Computed values

Within r²SCAN+rVV10, Ge-site Co in Ge₄Se₃S [P1̄, no. 2] (at the 2i position of the ordered alloy, a site surrounded by 1 S and 2 Se atoms at 2.53 Å on average) (remark: this charge state isn't settled) is found to have a distance from the Co atom to its nearest neighbour, S (charge -3) of 2.41 Å and a displacement of the Co atom from the lattice site (charge -3) of 0.88 Å.